Within SevenNet-0 (machine-learned potential), the (100) face of AlIr₂HfSr (No. 119) (12.7 Å film) is found to have a surface energy γ of 1.15 J/m^2.
BiCuBaSe₃ (No. 11) was studied in r²SCAN (remark: doubtful), where its hole eff. mass (directional harmonic avg.) equals 1.381 m0.